When an O atom (bonded to 3 Ga at 1.81 to 2.02 Å) in Ga$_{2}$O$_{3}$ (amorphous) (no defects, quench #2) is calculated with HSE06 on r²SCAN geometries (remark: such values missed their lab check; a learned potential made the glass), the ¹⁷O C_Q is 4.79 MHz.
We ran LAK on r²SCAN geometries on an O atom (bonded to 3 In and 1 Ga; 3.34 Å from the defect) at an O vacancy (charge +2; the missing O was bonded to 1 In, 2 Ga and 1 Zn; nearest metals Ga at 2.3 Å, In at 2.4 Å, Ga at 2.5 Å, Ga at 2.8 Å and Zn at 2.9 Å) in InGaZnO$_{4}$ (amorphous) (remark: such values missed their lab check; a learned potential made the glass) and found that its ¹⁷O C_Q is 2.22 MHz.
When an O atom (bonded to 1 In and 2 Zn; 3.29 Å from the defect) at an O vacancy (charge +2; the missing O was bonded to 2 Ga and 1 Zn; nearest metals Zn at 2.1 Å, Ga at 2.7 Å, Ga at 2.9 Å, Ga at 3.3 Å and Ga at 3.3 Å) in amorphous 1:2:1 indium-gallium-zinc oxide is calculated with HSE06 on r²SCAN geometries (remark: such values missed their lab check; a learned potential made the glass; includes a lasting rearrangement of the glass), the ¹⁷O C_Q is 4.96 MHz.
We ran LAK on r²SCAN geometries on an O atom (bonded to 3 In and 1 Zn; 2.95 Å from the defect) at an O vacancy holding one H (charge -1; as H on metal; the missing O was bonded to 3 In and 1 Zn; nearest metals In at 1.8 Å, In at 2.0 Å, Zn at 2.1 Å, In at 3.2 Å and In at 3.4 Å) in amorphous InZnO_x (In/Zn = 2/1) (remark: such values missed their lab check; a learned potential made the glass; it may ionize in a larger cell; metals trap two of the electrons, and in HSE06 such forms are almost never as stable as charge +1; includes a lasting rearrangement of the glass) and found that its ¹⁷O C_Q is 2.11 MHz.